Calculated properties

Within transition-state theory on HSE06-D3(BJ)//r²SCAN+rVV10, the reaction O-H* + HfCl4 → O-HfCl3* + HCl at a full inhibitor layer of benzenethiol (bound by PhSH + OH* → C6H5S* + H2O; 4.2 per nm²) on amorphous HfO$_2$ with 6.7 OH/nm² (surface cell area 1.19 nm², p = 10 Pa) (remark: not checked against measurements; from a constrained structure, not a true saddle; one patch of a glass that a learned potential made; other bonds change too; with estimated vibrations) is found to have a log10(k/s⁻¹) from the adsorbed state at 250 °C of -4.8.

An O atom (neighbours Ga at 2.01 Å (which has 4 O), In at 2.08 Å (5 O), In at 2.22 Å (6 O), In at 2.31 Å (6 O); 3.12 Å from the defect) at an O vacancy (charge +1; the missing O was bonded to 2 In and 1 Ga; nearest metals Ga at 1.9 Å, In at 2.0 Å, In at 2.7 Å, In at 3.3 Å and In at 3.5 Å) in indium gallium oxide (amorphous, 2 In per 1 Ga) was studied in HSE06 on r²SCAN geometries (remark: a learned potential made the glass; it may ionize in a larger cell; this form is never the stable one in HSE06), where its atomic s spin population ρ$_s$ in the PAW sphere equals 0.005 electrons and its l = 1 projected spin population in the atom's PAW augmentation sphere equals 0.046 electrons.

the splitting of cyclo[CH(SiCl)CHCHCHCH] into cyclo[CH(Si)CHCHCHCH] and atomic chlorine on silicon-terminated PtSi(011) (all species adsorbed, axes b < a < c) was studied in optB88-vdW//rev-vdW-DF2 (remark: the same calculation in rev-vdW-DF2 missed its lab check; only an estimate, as no saddle converged), where its barrier height from the adsorbed reactant to the transition state equals 0.56 eV.

gaseous NbF4Cl⁻ (doublet, anion of: chlorotetrafluoroniobium) was studied in ωB97X-D3(BJ), where its Hirshfeld charge q(Nb) equals 0.77 e, its least positive Hirshfeld charge at a single F center equals -0.38 e, its max. Hirshfeld charge on one F atom equals -0.30 e, its Hirshfeld charge q(Cl) equals -0.44 e, its integrated spin density on the Nb atom (Hirshfeld partitioning) equals 0.82 and its minimum F atomic spin population (Hirshfeld) equals 0.00.

An I atom (in I3Ti; bonded to Ti, and to 3 Ru of the surface; one of 3 alike) of reacted TiI4 (split into I3Ti (on Ru) and I (on Ru)) on clean Ru(0001) (surface concentration Γ = 0.99 nm⁻²) was studied in r²SCAN ΔSCF on r²SCAN+rVV10 geometries (remark: not checked against measurements; other products may be lower), where its core-level I 3d5/2 binding-energy shift (relative to I bonded to Ti in gaseous titanium tetraiodide, after adding the adsorbate-free surface's work function) equals -0.80 eV, its initial-state part of the I 3d5/2 shift (relative to I bonded to Ti in gaseous titanium tetraiodide, after adding the adsorbate-free surface's work function) equals 1.58 eV and its final-state (screening) part of the I 3d5/2 shift (relative to I bonded to Ti in gaseous titanium tetraiodide, after adding the adsorbate-free surface's work function) equals -2.38 eV.

Within r²SCAN+rVV10//rev-vdW-DF2, the dissociation of SiCl$_2$N(C(CH$_3$)(NCH(CH$_3$)$_2$))(CH(CH$_3$)$_2$)* into iPr-amd* and SiCl$_2$* on Ni-terminated δ-Ni$_2$Si(100) (b < a < c setting) (iPr-amd: N,N'-diisopropylacetamidinate) (remark: not checked against measurements) is found to have a reaction energy E$_{rxn}$, non-interacting separate adsorbates of -0.20 eV.

Within DFT-PBEsol, Al_W at the 71° mixed 1/2⟨111⟩ dislocation in W [Im$\bar{3}$m, no. 229] (b = 1/2⟨111⟩, ξ ∥ ⟨111⟩, (110) glide plane, defect repeated periodically every 8.2 Å along the line) is found to have a d$_{NN}$(Al) in the bulk of 2.75 Å and a net charge on the aluminum atom from Löwdin population analysis, in the bulk of -0.57 e.

the gas-phase ion-pair formation e⁻ + Ni(CO)3(py) → Ni(CO)3⁻ + pyridine⁺ + e⁻ (py: pyridine) was studied in ωB97M-V//ωB97X-D3(BJ) (remark: not checked against measurements; the double hybrid and the other functionals disagree), where its thermochemical reaction threshold ΔE(0 K) equals 8.88 eV.

Within ωB97M-V//r²SCAN+rVV10, the reaction O-H* + Si(OEt)4 → O-Si(OEt)3* + EtOH (first ligand exchange) on hydroxylated α-Al$_2$O$_3$ substrate, (0001) face, bridging OH site density 15.3 nm⁻² (lateral cell area of 1.37 nm²) (remark: not checked against measurements) is found to have an adsorption energy of the reactant before it reacts (negative values mean binding) of -1.14 eV, an overall reaction energy, from separated reactants to separated products of -0.76 eV, a best-site reaction energy including product desorption, from separated reactants to separated products (best of the sites found) of -0.93 eV, a reaction energy to the adsorbed product state, referenced to the separated reactants, before desorption of -1.62 eV and an E$_{des}$ of the gaseous product of 0.86 eV.

One impact of a neutral 35 eV Ar atom on Si(100)-(2×1), with one Cl on each dimer atom (incident along the normal, aimed at a point 0.1 Å from the highest atom, which is Cl, on a line that passes 0.10 Å from Cl 1.9 Å above the top and 0.67 Å from Si at the top, slab at 0 K, depths below the host's highest atom, negative above it) was studied in r²SCAN molecular dynamics (remark: one trajectory, not a mean), where its potential energy change at 1 fs equals -0.01 eV, its potential energy change at 6 fs equals 0.07 eV, its potential energy change at 11 fs equals 1.07 eV, its potential energy change at 16.2 fs equals 7.46 eV, its potential energy change at 21.4 fs equals 18.80 eV and its potential energy change at 26 fs equals 14.73 eV.

The reaction O-H* + MoCl5 → O-MoCl4* + HCl at a full inhibitor layer of pivalic acid (bound by tBuCOOH + OH* → C5H9O2* + H2O; 2.8 per nm²) on amorphous SiO$_2$ with 4.1 OH/nm² (slab cell with a surface area of 1.45 nm²) was studied in optB88-vdW//r²SCAN+rVV10 (remark: not checked against measurements; one patch of a glass that a learned potential made; the slab has a lower form), where its TS energy relative to separated reactants equals 0.76 eV, its activation barrier from the adsorbed state equals 1.88 eV, its shift of the transition-state energy by the inhibitor, inhibited less uninhibited surface, each at its best site equals 1.38 eV, its energy change of reaction from isolated reactants to adsorbed products equals -0.77 eV and its energy of the separated products relative to the separated reactants equals -0.45 eV.

Within r²SCAN-D4//ωB97X-D3(BJ), the abstraction GeCl$_2$(g) + H(g) → GeCl(g) + HCl(g) (remark: the same calculation in ωB97M-V missed its lab check on activation energies; the saddle lies below the separated products) is found to have an enthalpy of the doublet transition state relative to the separated reactants at 298 K of -34.0 kJ mol⁻¹.

H_i in a-Ga$_2$O$_3$ (model 7 (180 atoms/cell)) was studied in HSE06 (relaxed in HSE06) (remark: a learned potential made the glass; the activation energy is too high, to judge by measurements), where its effective long-range hopping barrier with the deepest site as energy zero, charge +1 equals 1.30 eV.

P_Nb in NbSi$_2$(10$\bar{1}$2) (Si-terminated, site depth 0.7 Å) (P does not stay on-site when relaxed) was studied in BEEF-vdW on rescaled rev-vdW-DF2 geometries (remark: the same calculation in rev-vdW-DF2 missed its lab check on pure metals), where its reaction energy of P-for-Nb substitution by PH$_3$ gas, with 3/2 H$_2$(g) and solid Nb as by-products equals 1.58 eV.

Within r²SCAN with a full core hole, an O atom (neighbours Ga at 1.85 Å (which has 4 O), Zn at 1.94 Å (4 O), In at 2.06 Å (5 O)) in amorphous In-Ga-Zn-O (In:Ga:Zn = 3:1:2) (quenched sample no. 3, free of defects, convolved with a 1 eV broadening function, energies calibrated on the observed peak of ZnO) (remark: such values missed their lab check; a learned potential made the glass) is found to have a photon energy at which the O K-edge absorption cross section first reaches 0.25 Mb of 532.18 eV, a center of gravity of the O K-edge absorption from 528 to 548 eV of 538.57 eV, an E$_{peak}$ (O K-edge XAS, peak 1 of 3) of 534.3 eV, an absorption peak position E$_{peak}$ at the O K edge (peak 2 of 3) of 536.7 eV and an oxygen K-edge NEXAFS peak position (3rd peak out of 3) of 542.4 eV.

Within r²SCAN+rVV10, t-PbTiO$_3$, 180° domain wall, (100) wall plane (biaxially strained by -1% in the plane perpendicular to the polarization) (remark: this method missed its lab check) is found to have a width 2ξ of the hyperbolic-tangent domain wall profile of 2.5 Å.

Within DFT-PBEsol, the D022 Al3Ti(112) / 7.3 O atoms per nm² / D022 Al3Ti(112) junction (stacking from bottom to top, close-packed rows parallel, leads aligned) (remark: the same calculation in r2SCAN missed its lab check; an idealized interface; a lower structure may exist) is found to have a work of separation at the weakest cut of 1.78 J m-2.

Within r²SCAN-D4//PBE0-D3(BJ), the gas-phase reaction WO2HBr → WO2 + HBr (remark: not checked against measurements; the saddle lies below the separated products) is found to have an enthalpy of activation, ΔH‡, at T = 298 K for one step of 322.1 kJ mol⁻¹.

The nearest metal to an H on metal at an O vacancy holding one H (charge +1) in amorphous In-Ga-Zn oxide (In:Ga:Zn = 1:3:2) was studied in r²SCAN ΔSCF (remark: not checked against measurements; a learned potential made the glass), where its 1σ spread of the Ga 2p core-level binding-energy shift over 14 sites where that atom is Ga equals 0.27 eV.

Within DFT-r2SCAN, Cl substituting for Mo at the coincidence interface of tetragonal MoSi2(110) with Si-terminated 3C-SiC(111) (1 solute per 0.71 nm², 4:9 surface unit cell match, twist angle 0.1°, SiC strain -2% and -2.3%) (remark: this method missed its lab check; an idealized interface, with no sites tried inside the SiC; includes a transfer of charge that parted faces wouldn't have) is found to have a Rice-Wang change in work of separation per solute atom, solute on the SiC fracture surface (negative if embrittling) of -3.97 eV and a change in ideal work of separation per unit area on solute segregation, solute remaining on the SiC surface of -0.90 J m-2.

polar orthorhombic HfO$_2$ with Ce substituting for 6.25% of the cations ((001) film, -3% biaxial strain, Hf$_{30}$Ce$_2$O$_{64}$ SQS cell, homogeneous polarization switching with polar and spacer layers interchanged) was studied in DFT-PBEsol (remark: the same calculation in r2SCAN+rVV10 missed its lab check; real films switch at far lower fields), where its forward intrinsic coercive field (maximum-slope estimate from the switching path) equals 17.3 MV/cm and its ideal coercive field from the steepest point of the switching energy profile, backward equals 17.3 MV/cm.

the dissociation of CH$_2$CHCHC* into CHCHCHC* and H* on the Si-terminated TiSi(210) surface (lattice parameters b < c < a) was studied in RPBE//rev-vdW-DF2 (remark: not checked against measurements), where its reaction energy E$_{rxn}$, non-interacting separate adsorbates equals -0.12 eV.

Diffusion of interstitial S in Cu [Fm$\bar{3}$m, no. 225] (S adjacent to 6 Cu at the highest saddle of the three-dimensional diffusion path, with host Cu shifted out of lattice positions) was studied in DFT-r2SCAN (remark: rough, from a coarse k-mesh), where its V$_{rel}$ equals 25.4 Å³.

Within PBE0-D3(BJ)//ωB97X-D3(BJ), the gas-phase dissociative electron attachment e⁻ + AlCl(OiPr) → AlCl + OiPr⁻ (remark: not checked against measurements) is found to have a thermochemical reaction threshold ΔE(0 K) of 1.21 eV.

Within DFT-HSE06, a Zr atom occupying an Al lattice site next to interstitial H in AlN (lowest-energy configuration for each charge state) (remark: not checked against measurements) is found to have a lowest eigenvalue of the elastic dipole tensor in charge state 0 (positive for lattice expansion) of 13.2 eV, an intermediate eigenvalue of the elastic dipole tensor in charge state 0 (positive for lattice expansion) of 13.9 eV and a maximum eigenvalue of the elastic dipole tensor P$_{ij}$ for q = 0 (positive = expansive) of 18.0 eV.

H2O adsorbed on a full inhibitor layer of bis(dimethylamino)dimethylsilane (bound by SiMe2(NMe2)2 + H* → SiC4H12N* + C2H7N; 2.3 per nm²) on hydroxylated m-ZrO$_2$($\bar{1}$11) slab carrying 4.5 bridging OH per nm² (slab cell with a surface area of 1.33 nm²) was studied in optB88-vdW//r²SCAN+rVV10 (remark: r2SCAN+rVV10 missed its lab check on layers' densities and losses), where its E$_{ads}$ of the molecule (negative = bound) equals -0.96 eV.

Within ωB97M-V/SMD//B3LYP-D4, the reaction of H$_2$O$_2$ with SiHF-Si in aqueous solution (Si-Si bond oxidation, (100)-like edge of a Si10 cage cluster capped with H) (3 additional explicit water molecules, 1 M etchant, stepwise oxidation) (remark: this method missed its lab check; the change with temperature is unreliable) is found to have an activation free energy at 80 °C (largest rise from the reactants or any earlier minimum) of 99.5 kJ mol⁻¹ and a common logarithm of the transition-state theory (TST) rate per bond per second in 1 molar etchant at 80 °C of -1.8.

an isolated Zn⁰–Tl⁰ atom pair (lowest electronic state found, head-on collision, vs. center-of-mass energy) was studied in scalar-relativistic ωB97M-V (remark: not checked against measurements; lacks spin-orbit coupling, which matters here), where its closest-approach distance at 1 eV equals 2.205 Å, its closest-approach distance at 3 eV equals 1.980 Å, its closest-approach distance at 10 eV equals 1.700 Å, its closest-approach distance at 30 eV equals 1.439 Å and its closest-approach distance at 100 eV equals 1.160 Å.

the reaction Al(CH3)F* → Al(CH3)* + F* on Rh(111) was studied in rev-vdW-DF2, where its d$_{TS}$(Al-F), breaking bond equals 3.70 Å, its abs(ν$_{imag}$) at the TS, rigid slab equals 77 cm^-1, its net Bader charge of the adsorbate at the transition state equals 0.67 e and its ZPE difference between transition state and initial state equals -0.03 eV.

Within DFT-HSE06, a Mg atom occupying a Zn lattice site in InGaZnO$_4$ [P2/m, no. 10] (ordered-cation model, ground-state structure for each q) (remark: not checked against measurements) is found to have a relaxation volume ΔV$_{rel}$ of the 0 charge state of -0.8 Å³, a rate of change of formation energy with (001) in-plane biaxial tensile strain at charge 0 of -11 meV/% and a strain derivative of the defect formation energy under uniaxial tension along [100], charge state 0 of -6 meV/%.

Within r²SCAN+rVV10, the band of the symmetric Si-H stretch of SiH3 bonded to Ge (one mode per cell) at the reacting site before the step SiH3* → SiH* + H2(g) (at two bonded surface atoms (Ge-SiH3 and Ge-H)) on otherwise H-passivated (110) surface of Ge (A$_{cell}$ = 1.4 nm²) is found to have a harmonic normal-mode frequency of 2195 cm^-1, an anharmonic wavenumber estimated from a Morse potential of 2118 cm^-1 and a harmonic frequency with H replaced by D of 1564 cm^-1.

Within LAK on r²SCAN geometries, a Ga atom (bonded to 4 O at 1.85 to 1.90 Å) in amorphous In-Ga-Zn-O (In:Ga:Zn = 1:1:2) (pristine structure from quench run 6) (remark: such values missed their lab check; a learned potential made the glass) is found to have a C_Q (e²qQ/h) of ⁷¹Ga of 31.8 MHz.